Compound & Symmetry & Functional & Formation enthalpy [eV/atom] \\
\hline
Sr4Sb6O19 & I23, #197 & r2SCAN meta-GGA & -2.15 \\
FePd5Cu2 & Fmm2, #42 & r2SCAN meta-GGA & -0.09 \\
Ce3Au3Bi4 & I-43d, #220 & r2SCAN+rVV10 & -0.83 \\
UVB4 & Pbam & r2SCAN meta-GGA & -0.70 \\
Rb3Pd2F7 & I4/mmm, #139 & r2SCAN meta-GGA & -2.27 \\
Sr2NpSe4 & Pbam & r2SCAN+rVV10 & -2.05 \\
elpasolite Cs2KYbF6 & - & r2SCAN meta-GGA & -3.48 \\
La8As4Se3 & C2/m, #12 & r2SCAN+rVV10 & -1.90 \\
C16H18N4Na2O12V2 & P-1, #2 & r2SCAN+rVV10 & -0.71 \\
Li2SrPbCl6 & R3, #146 & r2SCAN+rVV10 & -2.12 \\
Rb2LaGdO4 & P-3m1 & r2SCAN meta-GGA & -2.83 \\
C7H8O3 & P-1 & r2SCAN+rVV10 & -0.34 \\